Calculated properties

At the HSE06+SOC level, In0.875Al0.125As0.875P0.125/GaAs0.1875Sb0.8125 on InP(001) shows a conduction band offset (GaAs0.1875Sb0.8125 relative to In0.875Al0.125As0.875P0.125) of 0.609 eV, a valence band offset (In0.875Al0.125As0.875P0.125 relative to GaAs0.1875Sb0.8125) of -0.695 eV, a calculated bandgap of In0.875Al0.125As0.875P0.125 of 0.717 eV and a calculated bandgap of GaAs0.1875Sb0.8125 of 0.630 eV.